DFT results

- IrRuMoW (Pmmm): GGA-PBEsol electronic DOS in a window of about ±0.4 eV centered on the Fermi energy 0.776 states/eV per atom
- Ga2NAs (R3m): TPSS (remark: doubtful) electronic DOS in a window of about ±0.4 eV centered on the Fermi energy 0.117 states/eV per atom